Computed values

Formula  Space group  Case  Functional  Result
alpha-V2O5  Pmmn  Sc substituting for V, 1 in 8  r²SCAN+D3(BJ)-ATM  net spin magnetization integrated over the cell 2 Bohr magnetons; maximum spin magnetic moment on a single atom 1.492 Bohr magnetons
Ga3PAs2  C2221  -  PBEsol  volume per atom 22 Å³/atom